Relaxed structures from a DFT study of N on O's site in amorphous In-Zn oxide (In:Zn = 1:5)

They can include metastable forms and reference structures, such as a clean host or a free molecule. Learned potentials proposed many of the starting structures, and made any amorphous part.

A periodic cell (In12NO77Zn60, charge +1), relaxed in r2SCAN:
150
Lattice="12.3083 0 0 0 12.3083 0 0 0 12.3083" pbc="T T T"
Zn 6.653 0.339 0.047
Zn 8.462 10.131 0.062
O 0.58 0.344 0.192
O 5.687 7.401 0.212
O 9.652 5.71 0.344
Zn 7.599 6.622 0.251
Zn 6.287 3.463 0.457
Zn 9.341 2.118 0.595
O 0.97 5.265 0.617
Zn 11.302 11.879 1.019
O 2.767 7.808 1.13
O 3.18 1.539 1.249
O 4.779 4.52 1.285
O 5.504 11.723 1.35
N 11.386 7.648 1.469
O 7.797 2.958 1.556
In 2.809 5.699 1.554
In 0.846 8.947 1.634
In 11.527 5.465 1.675
Zn 4.686 8.006 1.772
Zn 1.558 0.608 1.879
O 10.261 0.977 1.924
Zn 8.658 4.671 1.941
O 8.465 10.654 1.981
O 7.483 6.173 2.183
Zn 3.794 3.049 2.305
O 11.888 10.543 2.301
Zn 6.615 10.594 2.511
O 2.603 11.314 2.498
O 10.319 4.04 2.692
O 10.5 7.904 2.694
Zn 10.095 9.776 2.744
In 4.287 0.134 2.938
O 2.388 4.166 2.877
Zn 5.698 5.402 2.909
O 6.097 8.775 2.854
Zn 9.04 12.292 3.041
O 4.179 6.583 3.062
Zn 11.137 2.247 3.16
Zn 7.774 7.707 3.179
O 5.152 2.022 3.29
Zn 7.058 2.573 3.356
O 0.439 1.122 3.467
O 1.346 8.456 3.591
O 12.05 5.675 3.814
Zn 11.93 11.619 3.942
O 6.59 4.282 4.122
Zn 12.001 7.569 4.132
Zn 2.203 10.248 4.051
O 8.12 1.18 4.226
Zn 2.93 7.408 4.309
O 10.069 11.101 4.268
O 5.721 11.258 4.271
Zn 1.336 4.656 4.361
Zn 10.486 4.723 4.611
Zn 5.528 9.201 4.661
O 8.292 8.448 4.778
O 3.584 9.197 4.881
O 3.468 0.749 4.993
O 10.764 2.759 5.047
Zn 4.754 2.337 5.185
O 1.042 11.323 5.241
Zn 7.131 12.213 5.319
In 1.491 1.129 5.376
O 2.102 6.102 5.475
O 11.449 8.631 5.617
Zn 9.106 2.062 5.721
O 1.427 3.262 5.737
In 9.622 9.767 5.842
Zn 6.4 4.439 5.997
O 9.718 5.764 6.043
Zn 8.111 7.148 6.162
Zn 4.582 12.034 6.156
O 5.924 1.149 6.312
Zn 11.995 2.827 6.543
O 4.519 3.763 6.463
O 5.584 8.536 6.522
Zn 0.306 9.992 6.465
O 7.885 3.303 6.616
O 7.933 10.934 6.557
Zn 2.823 4.717 6.772
Zn 10.852 7.184 6.816
Zn 3.737 9.352 6.824
Zn 1.772 7.195 7.044
O 6.996 5.928 7.105
O 11.085 10.955 7.22
O 1.875 9.146 7.313
O 9.291 8.269 7.408
Zn 6.513 9.954 7.421
O 9.122 1.167 7.506
O 0.724 1.27 7.463
Zn 7.165 1.746 7.71
O 3.531 6.485 7.691
Zn 5.429 6.935 7.66
O 4.624 10.938 7.697
In 8.925 4.688 7.768
O 0.06 6.71 7.844
O 10.909 3.696 7.874
Zn 9.351 11.638 7.851
Zn 4.711 3.044 8.244
Zn 0.057 4.832 8.338
Zn 12.117 12.121 8.438
O 1.881 4.255 8.6
Zn 1.817 2.279 8.748
Zn 10.159 2.132 8.87
O 3.66 1.755 9.13
O 6.307 3.517 9.063
O 6.983 9.202 9.146
O 6.487 0.528 9.218
Zn 1.747 9.412 9.195
Zn 4.544 12.299 9.155
O 8.832 6.056 9.461
In 8.977 8.395 9.46
O 9.146 10.756 9.546
Zn 3.403 6.325 9.565
O 8.854 3.303 9.684
Zn 6.902 5.279 9.685
O 5.474 6.706 9.697
O 0.709 10.904 9.7
Zn 7.252 11.173 9.748
Zn 12.289 7.16 9.775
O 11.181 0.869 9.885
O 1.867 7.645 9.976
Zn 7.162 2.221 10.308
O 11.889 5.282 10.272
O 10.903 8.278 10.434
O 1.589 2.478 10.828
In 5.914 8.526 10.781
Zn 9.714 12.216 10.764
In 9.926 4.632 10.885
In 1.377 4.536 11.03
O 4.065 9.417 11.005
Zn 11.709 9.988 10.96
O 3.528 12.056 10.972
O 3.272 5.362 11.242
Zn 12.111 1.787 11.432
Zn 1.699 11.48 11.378
In 3.541 1.779 11.472
O 8.309 1.007 11.601
Zn 2.591 8.361 11.628
O 6.702 10.672 11.567
O 5.636 1.964 11.731
O 6.924 4.974 11.65
O 8.391 8.255 11.658
Zn 5.068 5.656 11.82
O 10.812 3.062 12.046
O 1.1 9.693 12.025
O 10.309 10.826 12.035
Zn 4.64 10.882 12.101
Zn 10.234 7.66 12.218

A periodic cell (In12NO77Zn60, charge +1), relaxed in HSE06:
150
Lattice="12.3083 0 0 0 12.3083 0 0 0 12.3083" pbc="T T T"
Zn 6.643 0.354 0.051
Zn 8.46 10.126 0.065
O 0.575 0.345 0.191
Zn 7.58 6.615 0.244
O 5.68 7.407 0.199
O 9.659 5.693 0.326
Zn 6.275 3.474 0.454
Zn 9.339 2.11 0.596
O 0.982 5.234 0.663
Zn 11.304 11.875 1.02
O 2.756 7.779 1.131
O 3.161 1.571 1.207
O 4.765 4.537 1.278
O 5.5 11.735 1.36
N 11.369 7.638 1.477
O 7.79 2.967 1.55
In 2.811 5.7 1.596
In 0.819 8.918 1.62
In 11.535 5.475 1.69
Zn 4.691 7.988 1.77
Zn 1.57 0.623 1.87
O 10.261 0.974 1.93
Zn 8.668 4.674 1.911
O 8.465 10.642 1.989
O 7.487 6.173 2.183
Zn 3.79 3.044 2.28
O 11.895 10.535 2.294
Zn 6.611 10.593 2.502
O 2.626 11.352 2.514
O 10.328 4.059 2.684
O 10.517 7.909 2.677
Zn 10.104 9.778 2.747
O 2.419 4.176 2.908
Zn 5.699 5.396 2.907
O 6.09 8.781 2.86
In 4.307 0.131 2.964
O 4.184 6.592 3.075
Zn 9.053 12.281 3.051
Zn 11.137 2.255 3.157
Zn 7.753 7.715 3.183
O 5.137 2.015 3.28
Zn 7.05 2.566 3.348
O 0.439 1.124 3.463
O 1.343 8.462 3.566
O 12.052 5.679 3.817
Zn 11.933 11.622 3.928
Zn 2.196 10.252 4.032
O 6.546 4.256 4.134
Zn 12.004 7.577 4.128
O 8.117 1.172 4.222
Zn 2.925 7.416 4.314
O 10.078 11.086 4.274
O 5.726 11.264 4.271
Zn 1.334 4.653 4.372
Zn 10.497 4.725 4.617
Zn 5.506 9.221 4.66
O 8.325 8.422 4.781
O 3.57 9.206 4.881
O 3.468 0.764 5.009
O 10.755 2.763 5.042
Zn 4.756 2.353 5.179
O 1.04 11.328 5.23
Zn 7.132 12.215 5.329
In 1.493 1.125 5.362
O 2.092 6.113 5.479
O 11.446 8.625 5.62
Zn 9.102 2.06 5.717
O 1.405 3.236 5.715
In 9.622 9.756 5.842
Zn 6.415 4.443 6.011
O 9.736 5.763 6.063
Zn 8.139 7.14 6.18
Zn 4.585 12.07 6.178
O 5.937 1.166 6.31
Zn 11.989 2.81 6.541
O 4.522 3.766 6.473
O 5.576 8.55 6.519
Zn 0.299 9.999 6.451
O 7.916 3.326 6.614
O 7.935 10.919 6.551
Zn 2.839 4.739 6.759
Zn 10.856 7.194 6.835
Zn 3.731 9.366 6.819
O 6.997 5.935 7.113
Zn 1.761 7.201 7.055
O 11.08 10.953 7.219
O 1.869 9.155 7.312
O 0.733 1.258 7.449
O 9.297 8.28 7.428
Zn 6.513 9.947 7.429
O 9.112 1.165 7.502
Zn 7.17 1.775 7.713
O 3.532 6.514 7.68
Zn 5.432 6.945 7.657
O 4.617 10.948 7.695
In 8.954 4.685 7.772
Zn 9.345 11.633 7.84
O 10.929 3.695 7.882
O 0.058 6.705 7.861
Zn 4.704 3.052 8.255
Zn 0.079 4.829 8.357
Zn 12.12 12.118 8.437
O 1.903 4.25 8.551
Zn 1.824 2.289 8.727
Zn 10.15 2.132 8.86
O 6.328 3.492 9.037
O 3.659 1.756 9.139
O 6.489 0.52 9.221
O 6.982 9.201 9.162
Zn 1.746 9.413 9.189
Zn 4.55 12.304 9.161
O 8.85 6.042 9.454
Zn 3.384 6.321 9.546
In 8.976 8.402 9.47
O 9.138 10.759 9.544
O 8.862 3.31 9.687
Zn 6.911 5.267 9.676
O 5.472 6.7 9.697
O 0.703 10.896 9.708
Zn 12.291 7.149 9.787
Zn 7.254 11.173 9.774
O 11.172 0.867 9.872
O 1.864 7.656 9.983
Zn 7.158 2.209 10.312
O 11.916 5.269 10.295
O 10.898 8.27 10.435
O 1.589 2.49 10.816
In 5.898 8.517 10.769
Zn 9.716 12.211 10.761
In 9.945 4.617 10.879
O 4.071 9.414 11.022
Zn 11.705 9.978 10.964
O 3.521 12.054 10.975
In 1.375 4.524 11.083
O 3.261 5.338 11.204
Zn 12.114 1.779 11.412
Zn 1.688 11.476 11.381
In 3.535 1.772 11.454
O 8.307 1 11.604
O 6.9 4.976 11.64
Zn 2.592 8.365 11.637
O 6.696 10.676 11.584
O 5.623 1.973 11.728
O 8.389 8.249 11.657
Zn 5.045 5.667 11.805
O 10.807 3.046 12.031
O 1.098 9.686 12.038
O 10.307 10.827 12.034
Zn 4.645 10.892 12.1
Zn 10.225 7.633 12.209

A periodic cell (In12O78Zn60), relaxed in r2SCAN:
150
Lattice="12.3083 0 0 0 12.3083 0 0 0 12.3083" pbc="T T T"
Zn 6.73 0.227 0.232
O 0.535 0.322 0.188
O 5.559 7.438 0.181
Zn 10.104 7.799 0.157
Zn 8.353 10.044 0.215
Zn 7.5 6.705 0.293
Zn 6.306 3.447 0.444
O 9.784 5.801 0.427
Zn 9.335 2.052 0.552
O 1.029 5.243 0.797
Zn 11.259 11.839 1.017
O 2.833 7.761 1.136
O 3.073 1.577 1.235
O 5.17 11.577 1.227
O 4.793 4.534 1.308
O 7.845 2.983 1.536
O 11.568 7.751 1.597
O 8.984 8.743 1.605
O 7.916 11.534 1.584
In 2.883 5.686 1.703
In 1.024 8.978 1.653
In 11.554 5.614 1.766
Zn 4.722 8.024 1.818
Zn 1.469 0.619 1.892
O 10.319 0.998 1.917
Zn 8.697 4.705 1.883
O 7.459 6.147 2.21
Zn 3.858 3.011 2.276
O 12.014 10.529 2.274
Zn 6.464 10.661 2.422
O 2.471 11.312 2.534
Zn 10.442 9.44 2.561
O 10.332 4.112 2.736
In 4.187 0.118 2.862
Zn 5.768 5.381 2.947
O 6.095 8.854 2.867
Zn 7.862 7.895 2.97
Zn 9.052 12.232 2.966
O 2.563 4.163 3.055
O 4.266 6.609 3.15
O 5.224 1.911 3.156
Zn 11.101 2.269 3.181
Zn 7.122 2.503 3.306
O 0.398 1.114 3.521
O 1.514 8.464 3.584
O 12.085 5.673 3.859
Zn 11.914 11.575 3.946
O 10.062 10.873 4.021
Zn 2.209 10.282 4.132
O 8.249 1.189 4.226
O 6.39 4.09 4.183
O 5.69 11.295 4.276
Zn 1.354 4.622 4.407
Zn 3.097 7.455 4.424
Zn 0.252 7.387 4.535
Zn 10.49 4.728 4.649
O 8.366 8.336 4.742
Zn 5.586 9.241 4.686
O 3.462 0.84 4.922
O 3.634 9.278 4.929
Zn 4.852 2.424 5.057
O 10.8 2.78 5.088
Zn 7.167 12.244 5.24
O 1.009 11.318 5.29
In 1.493 1.13 5.399
O 1.925 6.293 5.49
O 11.557 8.598 5.619
In 9.652 9.713 5.746
Zn 9.14 2.065 5.758
O 1.431 3.289 5.8
Zn 6.42 4.446 6.044
Zn 4.626 12.09 6.025
O 9.765 5.747 6.099
O 5.973 1.205 6.228
Zn 8.135 7.115 6.15
O 4.502 3.772 6.447
O 7.982 10.936 6.448
O 5.594 8.539 6.522
Zn 12.004 2.822 6.614
O 7.918 3.316 6.643
Zn 0.356 9.978 6.589
Zn 2.787 4.699 6.771
Zn 10.866 7.198 6.863
Zn 3.772 9.412 6.861
O 7.013 5.932 7.123
O 11.08 10.97 7.148
Zn 1.798 7.231 7.256
Zn 6.55 10.005 7.347
O 9.318 8.287 7.404
O 9.138 1.161 7.535
O 0.748 1.256 7.493
O 1.951 9.187 7.459
O 3.558 6.421 7.648
O 4.656 11.028 7.605
Zn 7.173 1.734 7.693
Zn 5.454 6.959 7.689
In 8.969 4.666 7.818
Zn 9.348 11.608 7.813
O 0.038 6.746 7.948
O 10.95 3.679 7.962
Zn 4.734 3.086 8.221
Zn 0.063 4.864 8.439
Zn 12.137 12.073 8.459
O 1.895 4.281 8.584
Zn 1.824 2.314 8.775
Zn 10.134 2.111 8.95
O 6.946 9.216 9.038
Zn 4.54 0.048 9.068
O 3.679 1.815 9.142
O 6.314 3.491 9.114
O 6.487 0.516 9.168
Zn 2.165 9.476 9.388
O 8.866 6.041 9.47
Zn 3.37 6.149 9.523
In 8.962 8.391 9.465
O 9.129 10.73 9.51
O 8.869 3.334 9.732
Zn 6.934 5.254 9.726
O 5.463 6.646 9.697
O 0.722 10.802 9.685
Zn 7.232 11.154 9.749
O 11.174 0.806 9.894
Zn 12.28 7.215 9.898
O 1.889 7.534 9.982
Zn 7.139 2.147 10.331
O 11.926 5.299 10.372
O 10.838 8.237 10.616
In 5.926 8.514 10.709
O 3.926 9.367 10.668
O 1.568 2.475 10.841
Zn 9.693 12.129 10.781
In 9.939 4.684 10.94
O 3.44 12.063 10.851
Zn 11.735 9.938 10.977
In 1.347 4.511 11.195
O 3.297 5.195 11.203
Zn 12.081 1.768 11.418
O 8.11 8.188 11.431
Zn 1.632 11.488 11.359
O 8.307 0.992 11.527
In 3.557 1.758 11.47
O 6.58 10.599 11.504
Zn 2.644 8.215 11.624
O 6.936 5.002 11.7
O 5.651 1.889 11.816
Zn 5.044 5.652 11.821
Zn 4.556 10.835 11.872
O 10.801 3.061 12.039
O 1.18 9.64 12.012
O 10.283 10.752 12.061
